Computed values

Ge4O5 [I4/m] by DFT (PBE) → theoretical energy gap 0.00 eV
Au2O3 [Fdd2] by DFT (r2SCAN) → theoretical energy gap 1.22 eV
Al8P2Bi3Sb3 [P3m1] by DFT (PBE) → theoretical energy gap 0.00 eV
Hf4CrCN4 [R3m] by DFT (PBE) → theoretical energy gap 0.00 eV
Ag3Al [Pmmn] by DFT-LDA → theoretical energy gap 0.00 eV
Ca2ZrTiO6 [Fm-3m] by DFT (PBE) → theoretical energy gap 2.42 eV
CsYO2 [P6_3/mmc], at p = 6 GPa by DFT (PBE) → theoretical energy gap 2.89 eV
Bi4O4TeSe [Cmmm] by DFT (r2SCAN) → theoretical energy gap 0.46 eV